formula, space group, case, expt., method, calculated smallest valence-to-conduction band gap at the same k-point [eV]
YLaO₃, #11, "(010) facet, film thickness 5.6 Å", -, GGA-PBEsol, 2.708
Rb₃BrI₂, #123, "(110) facet, film thickness 6.0 Å", -, vdW-DF-C09, 3.749
SrH2, Fm-3m, "(110) surface, 8.3 Å film", -, HSE, 2.607
CsBSe₃, #14, -, -, HSE06@PBE, 2.651
cubic CsO₄Cl, -, "(001) facet, film thickness 16.2 Å", -, revTPSS, 5.985
Mo₃S₄SeTe, #8, "ultrathin sheet, 2 monolayers", -, optB86b-vdW, 1.116
BiSbS3, C2/m, "sheet, 1 layer", -, r²SCAN+D3(BJ), 1.155
CdPb₄STe₄, #160, "(112̄0) facet, film thickness 6.6 Å", -, DFT-LDA, 0.332
ScInO₃, #12, "(001) facet, film thickness 19.7 Å", -, GGA-PBEsol, 2.817
Ga2AlP2Sb, -, "(11-20) film, about 8 Å thick (on the ordered crystal's own axes)", -, GGA-PBE, 1.235
zinc-blende GaSb, #216, -, band gap 0.7 eV (sphalerite), HSE06@PBE, 0.771
greenockite (CdS), -, "(112̄0) facet, film thickness 6.3 Å", "bulk CdS (wurtzite, P63mc): band gap 2.45 eV", HSE06@PBE, 2.870